DFT results

| Crystal | Symmetry | Case | Functional | Result |
|---|---|---|---|---|
| AgSc | - | (110) surface slab, approximately 12 Å thick, with Mg on the outermost Sc sites | DFT-PBE | mean distance to the nearest neighbour 2.903 Å; height between the outermost atoms 9.555 Å; distance from a replaced site to the nearest atom of the rest of the film 2.893 Å |
| LuNi2Ge2 | I4/mmm | (100) surface, 8.1 Å film | DFT-r2SCAN | work function 4.41 eV |
| PbSrF4 | R-3m, no. 166 | (11-20) surface plane, 4.1-Å-thick slab | DFT-PBEsol | electron affinity 1.44 eV |
| InGaMgO4 | R3m | (11-20) surface, 8.4 Å film | DFT-PBE | electron affinity 4.12 eV |
| ZnSiO3 | Cm, no. 8 | neutral antisite silicon on the zinc sublattice (Si_Zn) (site 2 of 2), simulation box of 30 atoms | DFT-PBEsol | mean outward shift of the defect site's first shell of neighbours -0.139 Å; largest shift of a host atom 1.092 Å |
| GaAl3 | P21/m | (100) surface, 6.6 Å film | DFT-PBEsol | density of states within about 0.2 eV of the Fermi level 0.413 states/eV per atom |
| ZrPtSi2 | Pmn21 | (100) surface, 4.1 Å film | PW91 | density of states within about 0.2 eV of the Fermi level 0.499 states/eV per atom |
| Al2In5P7 | Cm, no. 8 | mercury substituting for aluminum (Hg_Al) (site 1 of 2), 1-in-6 replacement | DFT-PBEsol | substitution energy 1.85 eV |